Calculated properties

LiOsCl6 in C2/m, neutral Li-on-Os antisite, 32-atom cell | rVV10 | computed ε(lowest unoccupied) − ε(highest occupied) 0.199 eV